formula, symmetry, functional, result
monoclinic BaLa₂ZnSe₅, "P2₁/c, monoclinic", DFT-HSE06, computed band gap 2.75 eV
orthorhombic SrBe₂As₂, "Pnma, orthorhombic", DFT-r2SCAN, density 4.64 g/cc; decomposition energy ΔE_d (compound minus competing phases) 6 meV per atom; cohesive energy (E_coh) 3.76 eV atom⁻¹
rhombohedral CoAl₂VO₆, "R3, rhombohedral", DFT-r2SCAN, K_0 227 GPa
hexagonal LaHf₂N₃, "P6₃/mmc, hexagonal", DFT-r2SCAN, density 11.09 g/cc; decomposition energy ΔE_d (compound minus competing phases) 29 meV per atom; cohesive energy (E_coh) 6.99 eV atom⁻¹; total DOS at the Fermi energy 0.20 per eV per atom